## wurtzite-stannite Cu2CdSiSe4, applied [100]–[001] shear of +4.5%
SCAN0 results
theoretical bandgap energy: 2.42 eV